Formula, Space group, System, Theory, Remark, CBM effective mass [m0]
YAuOS, Cmme, +1% biaxial strain in the (001) plane, GLLB-SC, -, 1.35
C6H10Cl4N4Pt, P-1, -, optB88-vdW, -, 2.42
Zn4Sn3SiP8, C2, -1.2% biaxial strain in the (001) plane, r2SCAN meta-GGA, doubtful, 0.34
Cs2Na2Mg4Sb3As, I4mm, -, r2SCAN meta-GGA, -, 0.19
Te2O2SeS, Pm, -2% (001) biaxial strain, r2SCAN+D3(BJ), -, 0.40
C9H7P3, P-1, -, DFT-LDA, -, 1.66
Zn2HgSe3, P1, on the lattice of Zn2HgS3, r2SCAN meta-GGA, -, 0.42
α-Zn2V2O7, -, at p = 3 GPa, DFT (PBEsol), doubtful, 2.23
Mg2GaBiO6 (magnesium gallium bismuth oxide), R3, -, HSE06 hybrid DFT, -, 0.36
C10H8I2N2Pd, C2/c, -, DFT (PBEsol), -, 2.20
Sc2Se2Te, Immm, "+1% biaxial strain in the (001) plane, other dimensions held", r2SCAN meta-GGA, -, 0.64
C3H5N9, P-1, -, r2SCAN+D3(BJ)-ATM, -, 2.42
ScC3O6H3, R3m, -, DFT-LDA, -, 1.21
C2H4N2Se2, P2_1/c, same cell size and shape as C2H4N2S2, rVV10, -, 1.09
In4SiO8, C2/m, -, r2SCAN meta-GGA, -, 0.25
Ga2TeSe4, I4/m, +1% axial strain in the [001] direction, HSE06 hybrid DFT, -, 0.25
changchengite (IrBiS), -, -1.2% axial strain in the [001] direction, DFT (PBEsol), -, 0.38
C18H15NO2, P2_1, -, optB88-vdW, -, 2.66
NaCuMnSe2, Cm, -0.8% biaxial strain in the (001) plane, DFT (PBEsol), doubtful, 0.20
Ba2Ca2Sb2Se, I4/mmm, -, DFT (PBEsol), -, 0.19
BaHfS3 (barium hafnium sulfide), R-3, -, revTPSS, -, 0.89
LiTiRhSn intermetallic, F-43m, same cell size and shape as LiZrRhSn, M06-SX, -, 4.38
XeCl2, I4/mmm, -, rVV10, doubtful, 0.69
C4H4GaI3N2, P-1, -, r2SCAN+D4, doubtful, 5.12